Calculated properties

Crystal & Symmetry & Functional & Compression modulus [GPa] & measured \\
\hline
triclinic intermetallic Ag3ZnIn & P-1 & r²SCAN & 85 & - \\
tetragonal Sr7PbS8 (strontium lead sulfide) & P4/mmm & r²SCAN+rVV10 & 55 & - \\
cubic hafnium molybdate & P213 & r²SCAN & 90 & - \\
BaZr6Sn & Cmcm & r²SCAN & 47 & - \\
orthorhombic NbSi (niobium silicide) & Pnma & r²SCAN & 197 & - \\
tausonite (strontium titanium oxide) & - & r²SCAN+U+rVV10 & 193 & bulk modulus = 176 GPa (tausonite, powder, isothermal, static compression) \\
K2NaTlSn2O6 & Cm & r²SCAN & 67 & - \\
tetragonal intermetallic IrCu2Zn5 & P4/mmm & r²SCAN & 148 & - \\
monoclinic MgGeO3 (magnesium metagermanate) & C2/m & GGA-PBEsol & 125 & MgGeO3 (ilmenite, R-3): bulk modulus = 195 GPa (powder, isothermal, diamond anvil cell XRD) \\
orthorhombic ZrRuB (zirconium ruthenium boride) & Pmma & r²SCAN & 232 & - \\
tetragonal GeMnO4 & P42/m & r²SCAN & 147 & - \\
BiRu3O9 & R-3 & r²SCAN+rVV10 & 85 & - \\
ε-Ag3Sn & Pmmn & r²SCAN & 90 & - \\
orthorhombic TiNbMn2Si2 (titanium niobium manganese silicide) & Pmn21 & r²SCAN & 145 & - \\
monoclinic Ca2GeI2Sr & C2/m & r²SCAN+rVV10 & 23 & - \\
hexagonal Ti5ZnSb3 (titanium zinc antimonide) & P63/mcm & r²SCAN+rVV10 & 129 & - \\
InWO3 & Pm-3m & r²SCAN & 220 & - \\
Li2CuO2 & Immm & r²SCAN+U & 100 & - \\
tetragonal CaSnSe2 (calcium tin selenide) & I41/amd & r²SCAN+rVV10 & 54 & - \\
cubic Ti3Ir2SnO (titanium iridium tin oxide) & Fd-3m & r²SCAN & 206 & - \\
monoclinic Ag2CdSnSe4 (silver cadmium tin selenide) & Pc & r²SCAN+rVV10 & 51 & - \\
monoclinic C3Eu4MgP2 & C2 & r²SCAN & 62 & - \\
skutterudite Ir2Se3Sn3 & - & r²SCAN+rVV10 & 109 & - \\
trigonal HfTiW2C4 (hafnium titanium tungsten carbide) & P-3m1 & r²SCAN & 326 & - \\
monoclinic CsCu2LiO12Si4 & C2/m & r²SCAN+U & 68 & - \\
orthorhombic Sc2Te3 (scandium sesquitelluride) & Fddd & r²SCAN & 39 & - \\
NaCu3O4 & Pm-3n & r²SCAN & 173 & - \\
tetragonal intermetallic CoRh2Zn & P4/mmm & r²SCAN & 209 & - \\
tetragonal CdBeO2 (cadmium beryllium oxide) & I-42d & r²SCAN & 154 & - \\
BaSr2BiI2Br & P4/mmm & r²SCAN & 24 & - \\
orthorhombic Ag3Sb (silver antimonide) & Pmmn & r²SCAN & 84 & - \\
tetragonal Sn2O(SO4) (ditin(II) oxide sulfate) & P-421c & r²SCAN & 23 & - \\